DFT results

SrZrxHf1−xO3 (x = 0.25)/LaGaxSc1−xO3 (x = 0.5) heterojunction on a (001) KNbO3 substrate by a dielectric-dependent hybrid with spin–orbit coupling (remark: this method failed a lab check: barrier for electrons) → electron barrier from the first layer into the second 0.808 eV
WIr contact to Si (110) by r²SCAN → interface energy -0.10 J/m²
NbO contact to Ga2AsP (110) by r²SCAN → interface energy -0.21 J/m²
monoclinic Ag2SiS3 (001)/cubic ScAuSn (100) heterojunction by r2SCAN+rVV10 with HSE06 band edges → valence offset (film less substrate) -2.21 eV, conduction offset (film less substrate) 0.14 eV